Calculated properties

Task: estimate the r²SCAN+U result for IrVO4 in C2/m.
Answer: bulk modulus 193 GPa